Simulation summary

Q: What does DFT-LDA give for a (001) film of Ir2O2F3 (about 11 Å thick (on the ordered crystal's own axes), with Br for the outermost F)?
A: The spin polarisation of the electronic states near the Fermi level is 8.70 % and the maximum atom-resolved spin moment is 0.559 Bohr magnetons.

Q: What does HSE give for KNaGe$_2$As$_2$ (space group P3m1, No. 156)?
A: The ΔE$_f$ is -0.33 eV per atom.

Task: estimate the HSE result for a (100)-oriented SrVCoP$_2$ surface (space group I$\bar{4}$m2, No. 119) (film thickness 3.8 Å).
Answer: net magnetic moment μ 0.80 μB per atom

Task: estimate the HSE result for a (110)-oriented In$_2$AlP$_3$ surface (space group Cmc2$_1$, No. 36) (film thickness 11.9 Å).
Answer: specific surface energy 0.66 J m⁻²